According to HSE06, an In dangling bond (backed by two P and one O) with added OH near the interface of Al2O3 on In-terminated InP(001) (0.4 Å deep in InP, from interface 1 at its cation-terminated top (001) face bordering Al2O3) (remark: one site in one model; shallow levels aren't counted; a lower structure may be missing; the passivant also bonds to other atoms) has a stable charge across the gap of InP of 0.00 e.